First-principles data

| crystal | symmetry | case | method | remark | highest zone-center phonon frequency [cm-1] |
|---|---|---|---|---|---|
| PdAl | P213 | +2% biaxial strain in the (001) plane, other dimensions held | PET-MAD-S 1.6 (machine-learned potential) | without LO-TO splitting | 302 |
| tetragonal NiTa₃ | P4/mmm | - | DFT (r2SCAN) | without LO-TO splitting | 187 |
| Y2AlInBr8 | P-1 | on the lattice of Y2AlInI8 | rVV10 | without LO-TO splitting | 197 |
| Li3Ga | Fm-3m | -1.2% biaxial strain in the (110) plane | DFT (PBEsol) | without LO-TO splitting | 405 |
| GeH3Cl | Cmc21 | at 6 GPa | r²SCAN+D3(BJ) | without LO-TO splitting | 2322 |
| PbCl4 | C2/c | at 3 GPa | PET-MAD-S 1.6+D3(BJ) (machine-learned potential) | without LO-TO splitting | 345 |
| tetragonal Al₃Ni₈C | P422 | - | PET-OMat-S (machine-learned potential) | without LO-TO splitting | 533 |
| orthorhombic SnPbMg₂Se₄ | Pmm2 | - | DFT (PBEsol) | without LO-TO splitting | 227 |
| tetragonal InSc₃N₄ | I4/mmm | P = 1.5 GPa | PET-OMat-S (machine-learned potential) | without LO-TO splitting | 514 |
| monoclinic NbLaBa₂O₆ | C2/m | +2% [010] uniaxial strain | r²SCAN+D3(BJ) | without LO-TO splitting | 765 |
| trigonal In₃NAs₂ | P3m1 | (10-10) in-plane biaxial strain of +1% | DFT (r2SCAN) | without LO-TO splitting | 488 |
| tetragonal InWZr₂ | P4/mmm | - | hybrid DFT (HSE06) | without LO-TO splitting | 231 |
| tetragonal Na₂RbLiS₂ | P4mm | - | WC | without LO-TO splitting | 327 |
| rhombohedral Zn₃PbTe₄ | R3m | keeping the HgZn₃Te₄ lattice | DFT (r2SCAN) | without LO-TO splitting | 203 |
| trigonal Al₃Au₂ | P-3m1 | - | DFT (PBEsol) | without LO-TO splitting | 271 |
| rhombohedral CuGePS | R3m | - | SevenNet-0 (machine-learned potential) | without LO-TO splitting | 321 |
| Nb2ZnC | P63/mmc | +2% biaxial strain in the (10-10) plane | PET-OMat-S (machine-learned potential) | without LO-TO splitting | 641 |
| rhombohedral Al₃Ga₄PAs₆ | R3m | uniaxial strain ∥ [0001]: +3%, transverse dimensions constant | SevenNet-0 (machine-learned potential) | without LO-TO splitting | 345 |
| trigonal Pt₃ZrS₈ | P-3m1 | keeping the Hf₃ZrS₈ lattice | HSE06+D3(BJ) | without LO-TO splitting | 345 |
| tetragonal Cd₅S₃Te₂ | I-4m2 | -2.25% [001] uniaxial strain | DFT (PBEsol) | without LO-TO splitting | 271 |
| orthorhombic Pd₃Ta | Pmmn | - | hybrid DFT (HSE06) | without LO-TO splitting | 230 |
| orthorhombic Sn₃Si₂C₃ | Fmm2 | - | hybrid DFT (HSE06) | without LO-TO splitting | 943 |
| monoclinic ZnMg₂Te₃ | Cc | - | hybrid DFT (HSE06) | without LO-TO splitting | 266 |
| orthorhombic Ti₂Mg₂SrO₇ | Imm2 | P = 8 GPa | DFT (r2SCAN) | without LO-TO splitting | 828 |
| hexagonal PdCo₃Ni₂ | P-6m2 | (11-20) in-plane biaxial strain of -1% | DFT (r2SCAN) | without LO-TO splitting | 303 |
| orthorhombic Nb₂AsP | Imm2 | - | DFT (PBEsol) | without LO-TO splitting | 377 |
| orthorhombic Al₃Ga₂As₃Sb₂ | Imm2 | (001) in-plane biaxial strain of +3% | hybrid DFT (HSE06) | without LO-TO splitting | 354 |
| rhombohedral Pb₄SSe₂Te | R3m | P = 6 GPa | DFT (r2SCAN) | without LO-TO splitting | 222 |
| tetragonal InSc₂ZnN | P4/mmm | - | DFT (PBEsol) | without LO-TO splitting | 412 |
| hexagonal Zn₃YSb₃ | P6₃/mmc | - | SevenNet-0 (machine-learned potential) | without LO-TO splitting | 197 |
| cubic AlAuTi | F-43m | - | DFT (LDA) | without LO-TO splitting | 286 |
| rhombohedral Sc₂GeSnO₆ | R3 | - | SevenNet-0 (machine-learned potential) | without LO-TO splitting | 602 |